Simulation summary

C15H10N4 [P-1, triclinic]; r2SCAN+rVV10; E_hull: 367 meV per atom; cohesive energy: 5.26 eV atom⁻¹; theoretical density: 1.32 g/cm3